DFT results

TiRu (Pm-3m, cubic), vacancy-mediated Hf diffusion, Ti-site substitutional–vacancy pair, vacancy also on the Ti site by PBEsol on r2SCAN geometries (remark: the same calculation in r2SCAN missed its lab check) => activation energy of diffusion at a fixed vacancy concentration 2.66 eV